gas-phase reaction Ti(OMe)3(OtBu) → Ti(OH)(OMe)3 + Me2C=CH2; ωB97M-V//PBE0-D3(BJ) (remark: not checked against measurements); ΔH_298K for the reaction: 73.0 kJ mol⁻¹; Gibbs free energy of reaction at 298 K and 1 bar: 17 kJ mol⁻¹; Gibbs free energy of reaction at 500 K and 1 bar: -24 kJ mol⁻¹; Gibbs free energy of reaction at 700 K and 1 bar: -64 kJ mol⁻¹
gas-phase reaction Hf(MeCp)2Me(OMe) + HF → Hf(MeCp)MeF(OMe) + MeCpH; CCSD(T)//PBE0-D3(BJ) (remark: not checked against measurements); ΔH_298K for the reaction: -43.8 kJ mol⁻¹
gas-phase formation of MoO(SiH3)F3 and HF from MoOF4 and SiH4 by silylation; CCSD(T)//ωB97X-D3(BJ) (remark: not checked against measurements); 298 K reaction enthalpy: 84.1 kJ mol⁻¹
the gas-phase reaction Rh(CH2CHCH2)(CO)2 → Rh(CO)2 + CH2CHCH2; r2SCAN-D4//PBE0-D3(BJ) (remark: not checked against measurements); ΔH_298K of reaction: 308.8 kJ mol⁻¹
gas-phase reaction Y(OtBu)3 + NH3 → Y(NH2)(OtBu)2 + tBuOH; ωB97M(2)//PBE0-D3(BJ) (remark: not checked against measurements); ΔH_298K for the reaction: 84.2 kJ mol⁻¹
gas-phase reaction MoH2(EtCp)2 → Mo(EtCp)2 + H2; r2SCAN+rVV10//PBE0-D3(BJ) (remark: not checked against measurements); ΔH_298K of reaction: 113.2 kJ mol⁻¹
ligand redistribution AlH(CH3)2(g) + Al(C2H5)3(g) → AlH(C2H5)(CH3)(g) + Al(C2H5)2(CH3)(g); ωB97M-V//ωB97X-D3(BJ) (remark: not checked against measurements); 298 K reaction enthalpy: -0.1 kJ mol⁻¹; Gibbs free energy of the products relative to the reactants at 100 °C and 1 bar: -7.1 kJ mol⁻¹; Gibbs free energy of the products relative to the reactants at 200 °C and 1 bar: -9.2 kJ mol⁻¹; Gibbs free energy of the products relative to the reactants at 300 °C and 1 bar: -11.3 kJ mol⁻¹; Gibbs free energy of the products relative to the reactants at 400 °C and 1 bar: -13.4 kJ mol⁻¹
gas-phase reaction SiCl3CH3 → CH3 + SiCl3; ωB97M-V//PBE0-D3(BJ) (remark: not checked against measurements); ΔH_298K of reaction: 400.9 kJ mol⁻¹
gas-phase reaction SiH2I2 + H2O → SiH2I(OH) + HI; ωB97M(2)//PBE0-D3(BJ); ΔH_298K for the reaction: -17.7 kJ mol⁻¹
gas-phase reaction SiCl3OCH(CH2N(CH3)2)(CH3) → SiCl3OCH(CH2NCH3)(CH3) + CH3; CCSD(T)//PBE0-D3(BJ) (remark: not checked against measurements); ΔH_298K of reaction: 322.6 kJ mol⁻¹
gas-phase reaction AlH2(Me-amd) → AlH(Me-amd) + H, Me-amd: N,N'-dimethylacetamidinate; r2SCAN+rVV10//PBE0-D3(BJ) (remark: not checked against measurements); ΔH_298K of reaction: 347.1 kJ mol⁻¹
gas-phase reaction SiMe2(OMe)2 + HF → SiMeF(OMe)2 + CH4; CCSD(T)//PBE0-D3(BJ); ΔH_298K for the reaction: -158.3 kJ mol⁻¹
gas-phase reaction CH4 → CH3 + H; PBE0-D3(BJ); ΔH_298K of reaction: 426.1 kJ mol⁻¹; reaction entropy at 298 K and 1 bar: 123 J/(mol K)
ligand redistribution MoCl5(g) + AlI3(g) → MoCl4I(g) + AlClI2(g); r2SCAN-D4//ωB97X-D3(BJ) (remark: not checked against measurements); 298 K reaction enthalpy: -20.7 kJ mol⁻¹
the gas-phase reaction MoH2Cp2 → MoHCp2 + H; r2SCAN-D4//PBE0-D3(BJ) (remark: not checked against measurements); ΔH_298K of reaction: 276.3 kJ mol⁻¹
the gas-phase reaction PH3 → PH + H2; r2SCAN-D4//PBE0-D3(BJ) (remark: not checked against measurements); ΔH_298K for the reaction: 224.8 kJ mol⁻¹
gas-phase ligand exchange Ni(CH2CHCH2)Cp + Al(CH3)3 → Ni(CH2CHCH2)(CH3) + Al(CH3)2Cp; CCSD(T)//ωB97X-D3(BJ) (remark: not checked against measurements; a large T1 diagnostic); 298 K reaction enthalpy: 174.7 kJ mol⁻¹
the gas-phase reaction SiMe3(OiPr) → SiHMe3 + Me2CO; ωB97M-V//PBE0-D3(BJ) (remark: not checked against measurements); ΔH_298K for the reaction: 155.0 kJ mol⁻¹; Gibbs free energy of reaction at 298 K and 1 bar: 103 kJ mol⁻¹; Gibbs free energy of reaction at 500 K and 1 bar: 67 kJ mol⁻¹; Gibbs free energy of reaction at 700 K and 1 bar: 31 kJ mol⁻¹
gas-phase reaction SiCl3(NHEt) → SiHCl3 + HN=CHMe; r2SCAN-D4//PBE0-D3(BJ) (remark: not checked against measurements); ΔH_298K for the reaction: 165.9 kJ mol⁻¹
gas-phase reaction Al(N(CH3)2)2(dmap) → AlH(N(CH3)2)(dmap) + CH3NCH2, dmap: 1-dimethylamino-2-propoxide; ωB97M-V//PBE0-D3(BJ) (remark: not checked against measurements); ΔH_298K of reaction: 163.4 kJ mol⁻¹
the gas-phase reaction SbH2(iPr) → SbH3 + propene; CCSD(T)//PBE0-D3(BJ) (remark: not checked against measurements); ΔH_298K for the reaction: 90.1 kJ mol⁻¹
ligand redistribution Ta(CH3)3Cl2(g) + BH3(g) → TaH(CH3)3Cl(g) + BH2Cl(g); r2SCAN-D4//ωB97X-D3(BJ) (remark: not checked against measurements); 298 K reaction enthalpy: 84.5 kJ mol⁻¹
ligand redistribution Nb(CH3)3Cl2(g) + Al(CH3)3(g) → Nb(CH3)4Cl(g) + Al(CH3)2Cl(g); r2SCAN-D4//ωB97X-D3(BJ) (remark: not checked against measurements); 298 K reaction enthalpy: 19.4 kJ mol⁻¹
gas-phase reaction GeH4 + NH3 → GeH3(NH2) + H2; ωB97M(2)//PBE0-D3(BJ) (remark: not checked against measurements); ΔH_298K for the reaction: 18.6 kJ mol⁻¹